| Compound | System | Theory | Closest bonding distance of adsorbate Sb to surface Cu [Å] | Largest Δd(Sb-C) on adsorption [Å] |
|---|---|---|---|---|
| SbMe3 adsorbed on bare Cu(111) | intact molecule, surface coverage 1.14 nm^-2 | r²SCAN+rVV10 | 2.72 | -0.010 |